DFT results

crystal	symmetry	case	method	remark	result
BaCaZn2Ge2	P-3m1	-	PBEsol	-	lowest zone-center optical phonon frequency (negative if imaginary) 56.54 cm⁻¹
Sr2AuAs	Fm-3m	on the lattice of Ca2AuAs	vdW-DF	without LO-TO splitting	highest optical phonon frequency at Γ 151 cm⁻¹
BaLa2Zn2	No. 65	-	r2SCAN+SOC	-	average volume per atom 33 Å³ per atom
MoN2	No. 194	at a pressure of 15 GPa	B3LYP	-	calculated minimum direct energy gap 2.211 eV
LaAgOS	No. 67	-	PBEsol+D3	-	calculated bandgap 1.6 eV
ordered Hg0.2Zn0.8Te	No. 160	ε_[1-100] = +3%, uniaxial	vdW-DF-C09	-	calculated bandgap 0.5 eV
SrCdAg5	No. 119	-	PET-OMat-S (machine-learned potential)	-	compression modulus 59 GPa
HgO2	Pa-3	-	PBEsol+D3(BJ)	-	mean density of states in a window of roughly ±0.4 eV centred on E_F 0.294 states/eV per atom